compound & space group & case & functional & remark & result \\
\hline
tetragonal gallium monoarsenide & P4_2/mnm & biaxially strained by +3.6% in the (001) plane & HSE06 hybrid DFT & - & lattice strain Δd/d0 of the (001) planes -1.607 % \\
TiSiSb & P4/nmm & - & PET-MAD-S 1.6 (machine-learned potential) & - & enthalpy of formation -0.48 eV atom⁻¹ \\
orthorhombic AlGa5N6 & Pmm2 & - & DFT (PBEsol) & without LO-TO splitting & top zone-centre optical mode 732 1/cm \\
tetragonal Mo2Ta3Ti & P4/mmm & - & MACE-MPA-0 (machine-learned potential) & - & wavenumber of the lowest-lying optical phonon at the Brillouin zone centre (negative if imaginary) 67.61 1/cm \\
tetragonal InNSc2Y & P4/mmm & - & r2SCAN meta-GGA & - & unit cell dimension a 4.503 angstrom; c-axis lattice parameter 4.750 angstrom; mass density 5.305 g cm⁻³; mean distance to the closest neighbouring atom 2.463 angstrom \\
clausthalite (lead monoselenide) & - & biaxially strained by +1% in the (110) plane & GFN1-xTB (tight binding) & - & elastic strain energy 2.789 meV per atom; average in-plane stress (tensile positive) 1.673 GPa \\
tetragonal CdSe2Sn & P4/mmm & - & BEEF-vdW & doubtful & mean Fermi velocity ⟨vF⟩ 6.805 10⁵ m/s \\
RbBaAs & P63/mmc & on the lattice of KBaAs & DFT (PBEsol) & - & calculated smallest direct gap 0.723 eV \\
rhombohedral Mn2RuTi2 & R-3m & - & r2SCAN+rVV10 & doubtful & density of states within about 0.2 eV of the Fermi energy 0.868 states/eV per atom; spin polarization near the Fermi level -33.79 %; highest spin moment of any atom 3.497 μB \\
monoclinic Co4Fe6NiPt & C2/m & - & PBEsol+SOC & - & calculated bandgap 0.00 eV \\
rhombohedral AuF6Fe & R-3 & biaxially strained by -0.8% in the (10-10) plane & MACE-MPA-0 (machine-learned potential) & - & elastic strain energy -25.17 meV per atom; average in-plane stress (tensile positive) 1.010 GPa \\
orthorhombic NbNi2 & Immm & - & PET-OMat-S (machine-learned potential) & - & cell volume per atom 13.2 Å³ per atom \\
trigonal C2Ge3Pb & P3m1 & at p = 5 GPa & PET-MAD-S 1.6 (machine-learned potential) & - & cell volume per atom 17.0 Å³ per atom \\
ThCr2Si2-type Co2LaSi2 & - & - & r2SCAN meta-GGA & - & density of states within about 0.2 eV of the Fermi energy 0.603 states/eV per atom; isotropically averaged Drude plasma energy 4.009 eV; ωp (basal plane) 3.197 eV; unscreened plasma frequency along c 5.269 eV; ρ0λ averaged over transport directions 14.40 10⁻¹⁶ Ω m²; product of resistivity and electron mean free path in the ab plane 20.33 10⁻¹⁶ Ω m² \\
W3N2 & R-3c & - & HISS+SOC & - & density of states within about 0.2 eV of the Fermi energy 0.294 states/eV per atom \\
monoclinic CuNi2Zn & C2/m & - & HSE06 hybrid DFT & doubtful & cell volume per atom 12.1 Å³ per atom \\